* CsRbSn2O3 (R-3m): r2SCAN-L volume 25.0 Å³ per atom
* PbZnSSe (No. 186): LDA (remark: without LO-TO splitting) highest zone-center phonon frequency 287 cm⁻¹
* MgZnGeS4 (I-4), +1.2% uniaxial strain along [110]: DD-r2SCANH calculated smallest direct gap 4.135 eV
* Ag2CdGeSe2Te2 (No. 5): PET-MAD-S 1.6 (machine-learned potential) volume 29.2 Å³ per atom
* InGeSb (No. 198), cell parameters taken from AuGeSb: r²SCAN lowest optical phonon at the zone centre (negative if imaginary) -33.50 cm⁻¹
* Nb3W2Mo (No. 10), uniaxial [001] strain of +1.5%: PET-OMat-S (machine-learned potential) energy relative to the unstrained cell 2.017 meV/atom, uniaxial stress, positive in tension 2.454 GPa
* NbVAg8 (No. 65): LDA density of states within about 0.2 eV of the Fermi level 0.613 states/eV per atom
* BaCrF6 (No. 166), under 8 GPa: LDA density of states within about 0.2 eV of the Fermi level 0.845 states/eV per atom, spin polarisation near the Fermi level 100 %, largest spin moment on one atom 1.759 μB
* Ga5AlAs4Sb2 (No. 156): CAM-B3LYP calculated band gap 2.90 eV
* B2 CoGa, [001] axis strained by +2%, remaining dimensions unchanged: PBEsol (remark: without LO-TO splitting) highest zone-center phonon frequency 235 cm⁻¹
* TaCrSiC3 (P3m1): PET-OMat-S (machine-learned potential) formation energy 0.15 eV per atom
* YCuNiB2C (No. 119): PBEsol volume 10.9 Å³ per atom
* Ge2TeSe4S2 (C2), -1% uniaxial strain along [010]: HLE17 calculated smallest direct gap 0.826 eV
* Pb2SnS3 (No. 71), (010)-plane biaxial strain: +1.5%: HSE12s calculated band gap 0.37 eV
* HfTiMnPd (No. 99): HSE06 (remark: without LO-TO splitting) highest zone-center phonon frequency 317 cm⁻¹
* Hf2WCu (No. 123), cell parameters taken from Ti2WCu: rMS-RPBEl density of states within about 0.2 eV of the Fermi level 0.759 states/eV per atom, mean Fermi velocity 4.633 10⁵ m/s
* Ti4In3 (No. 191): PBEsol formation energy -0.06 eV per atom
* YZrGe (No. 129): r²SCAN formation energy -0.83 eV per atom
* Ru2Pt (No. 71): MACE-MPA-0 (machine-learned potential) (remark: without LO-TO splitting) highest zone-center phonon frequency 178 cm⁻¹
* Zr4AuCu (No. 65): PBEsol density of states within about 0.2 eV of the Fermi level 0.643 states/eV per atom, shear modulus (Hill average) 43.86 GPa, Young's modulus (Hill average) 117.9 GPa, Poisson's ratio (Hill average) 0.344, longitudinal speed of sound in a polycrystal 4.578 km/s, transverse speed of sound in a polycrystal 2.235 km/s
* Mo2Nb2CN3 (No. 25): LDA density of states within about 0.2 eV of the Fermi level 0.274 states/eV per atom
* RuGeSi (No. 189): vdW-DF3-opt1 density of states within about 0.2 eV of the Fermi level 0.700 states/eV per atom
* Ga2Al2PSb2As (No. 5): PBEsol volume 24.9 Å³ per atom
* Sr2MgSe3 (Immm): HSE06 calculated band gap 3.01 eV